Calculated properties

According to HSE, orthorhombic NiHfP (Pnma, #62) has an average DOS within approximately ±0.4 eV of the Fermi level of 0.333 states/eV per atom.

At the HSE12s level, a Na-for-Au substitution (Na<sub>Au</sub>) in β-AuTi<sub>3</sub> (Pm-3n, #223) (1 out of 8) shows an average DOS within approximately ±0.4 eV of the Fermi level of 0.676 states/eV per atom.

According to r²SCAN+rVV10+SOC, tetragonal Ta<sub>2</sub>Se (P4/nmm, #129) has an average DOS within approximately ±0.4 eV of the Fermi level of 0.524 states/eV per atom.

According to r²SCAN+rVV10, monoclinic Ni<sub>4</sub>MnSi<sub>4</sub>Ge<sub>2</sub> (C2, #5) has an average DOS within approximately ±0.4 eV of the Fermi level of 0.350 states/eV per atom, a spin polarization around the Fermi energy of -10.55 % and a highest spin magnetic moment among all atomic sites of 4.087 Bohr magnetons.

According to GGA-PBEsol, neutral antisite Rh on the Pd sublattice (Rh<sub>Pd</sub>) in tetragonal PdRh<sub>3</sub>Y<sub>4</sub> (P4/mmm, #123) (32 atoms/cell) has an average DOS within approximately ±0.4 eV of the Fermi level of 0.505 states/eV per atom.

At the HISS level, a Ta-for-Ti substitution (Ta<sub>Ti</sub>) in hexagonal Au<sub>3</sub>Ni<sub>2</sub>Ti<sub>3</sub> (P-62m, #189) (1 out of 9) (remark: doubtful: the average over energy may be far from the value at the Fermi level itself, and can even change the other way) shows an average DOS within approximately ±0.4 eV of the Fermi level of 0.418 states/eV per atom.

According to HSE, monoclinic W<sub>2</sub>Ta (P2<sub>1</sub>/m, #11) has an average DOS within approximately ±0.4 eV of the Fermi level of 0.406 states/eV per atom.

At the WC level, tetragonal Ni<sub>4</sub>MnSi<sub>6</sub> (I-42m, #121) shows an average DOS within approximately ±0.4 eV of the Fermi level of 0.394 states/eV per atom, a spin polarization around the Fermi energy of -14.41 % and a highest spin magnetic moment among all atomic sites of 3.504 Bohr magnetons.

At the HSE level, Sb substituting for Ti in FeB-type TiSi (Pnma) (1 in 16) shows an average DOS within approximately ±0.4 eV of the Fermi level of 0.332 states/eV per atom.

According to r²SCAN, NbAl4 (Cm) has an average DOS within approximately ±0.4 eV of the Fermi level of 0.402 states/eV per atom.

According to HSE, tetragonal Fe<sub>3</sub>YBa<sub>2</sub>O<sub>8</sub> (P4/mmm, #123) (remark: not the ground state) has an average DOS within approximately ±0.4 eV of the Fermi level of 0.011 states/eV per atom and a highest spin magnetic moment among all atomic sites of 4.154 Bohr magnetons. In the lab, it shows an ordered moment of 3.8 μB (for Fe, 10 K, neutron diffraction).

According to r²SCAN+SOC, a Ti-for-Hf substitution (Ti<sub>Hf</sub>) (site 2 of 2) in rhombohedral NbHf<sub>5</sub>N<sub>6</sub> (R32, #155) (1 out of 20) has an average DOS within approximately ±0.4 eV of the Fermi level of 0.281 states/eV per atom.